Simulation summary

formula & symmetry & method & remark & result & measured \\
\hline
TlVTeO₅ & Cc & r2SCAN, static, by perturbation theory & - & powder-averaged static d 12.90 pm/V; largest static d for like polarisations 20.82 pm/V & - \\
LuBi2S4Cl & C2/m & DFT (r2SCAN) & - & energy of formation -1.1 eV per atom & - \\
Ca₂N & Fd3̄m & DFT (r2SCAN) & - & width of the hyperbolic range of photon energy 0.00 eV; chroma C* 14; lightness L* 53; redness a* -14; yellowness b* 1; share of sunlight that a flat surface absorbs 65 % & - \\
ThSe2 & P4/n & hybrid DFT (HSE06) & - & theoretical band gap 1.5 eV & - \\
ordered TlI₁.₅Br₀.₅ & I4mm & r2SCAN+rVV10 & - & net moment 0.0 μB per atom & - \\
LaNi₂P₂ & I4/mmm & DFT (r2SCAN) & - & density 6.59 g/cm³; cohesive energy 5.06 eV/atom; states at Fermi level 0.611 per eV per atom & - \\
ordered Na₀.₅Li₀.₅GaS₂ & I4̄ & r2SCAN+rVV10 & - & shear modulus 15.9 GPa; Young's modulus 42.7 GPa & - \\
K2In2Al3F13 & C2/m & r2SCAN+rVV10 & - & energy of formation -3.3 eV per atom & - \\
Ba₃BeO₃Te & P6₃/mmc & DFT (r2SCAN) & - & theoretical Kane energy of the transition across the least direct gap 0.00 eV & - \\
ZrRh₆Si₄ & P6̄m2 & DFT-PBEsol & - & logarithmic mean energy of the phonons that couple 18.6 meV; product of λ and the phonons' mean square energy 154 meV² & - \\
Tl₂CdSe₂ & P4̄m2 & r2SCAN+rVV10 & - & volume 29 Å³ per atom & - \\
TaBe₂ & Fd3̄m & DFT (LDA) & - & depth of absorption at 30.4 nm by TDDFT 16.4 nm; depth of absorption at 58.4 nm by TDDFT 16.0 nm; reflectance at 30.4 nm by TDDFT 0.69 %; reflectance at 58.4 nm by TDDFT 23.5 % & - \\
TlPd2Se3 & R-3m & hybrid DFT (HSE06) & - & theoretical least direct gap 1.01 eV & - \\
Na₂Ba₂UO₂S₄ & P1̄ & DFT (r2SCAN) & without LO-TO splitting & top optical phonon 680 cm⁻¹ & - \\
Li4HgSb2 & R-3m & r2SCAN with spin-orbit coupling & - & band gap by r2SCAN with spin-orbit coupling 0.00 eV; topological band gap by r2SCAN 0.00 eV & - \\
NaLiBr2 & Pmn21 & DFT (r2SCAN) & - & static permittivity 5 & - \\
LiBiS₂ & I4₁/amd & DFT (r2SCAN) & - & electronic permittivity by r2SCAN 15.60 & - \\
AgLuTe₂ & R3̄m & DFT (r2SCAN) & - & electronic permittivity 9.76; lowest optical vibration at Γ 39 cm⁻¹; top vibration frequency 155 cm⁻¹ & - \\
NaBF₄ & I4₁/a & r2SCAN+rVV10 & - & density 2.93 g/cm³; cohesive energy 5.02 eV/atom & NaBF4 (ferruccite, Cmcm): density 2.507 g/cm³ (calculated from X-ray cell) \\
LuPd₂Au & P4₂/mmc & phonons alone in r2SCAN, at 300 K & - & mean free path of electrons at 300 K in r2SCAN 45.9 nm & - \\
hexagonal La(OH)₃ & P6₃/m & hybrid DFT (HSE06) & - & volume 10 Å³ per atom & - \\
BaCuP & P6₃/mmc & r2SCAN+rVV10 & - & energy of formation -0.9 eV per atom & - \\
PbCdCl₄ & I4₁/a & r2SCAN+rVV10 & - & lowest optical vibration at Γ 33 cm⁻¹; highest vibration at Γ, with the longitudinal shift 272 cm⁻¹; mean frequency of the polar vibrations 52 cm⁻¹ & - \\
TiVH₄ & P4/mmm & DFT (r2SCAN) & - & net moment 0.3 μB per atom & - \\